crystal & case & theory & remark & nuclear quadrupole coupling constant C_Q of ²H [MHz] & η$_{Q}$ \\
\hline
a-InGaZnO$_{4}$ model prepared by cooling at 270 K/ps & H atom (neighbours In at 1.90 Å (which has 5 O), In at 1.93 Å (4 O); nearest O at 2.42 and 2.45 Å) at interstitial H (charge -1; as H on metal; nearest metals In at 1.9 Å, In at 1.9 Å, Zn at 2.9 Å, Ga at 3.1 Å and Zn at 3.7 Å) & LAK on r²SCAN geometries & such values missed their lab check, which had only other elements; a learned potential made the glass; usually not the lowest form at this charge & 0.051 & 0.35 \\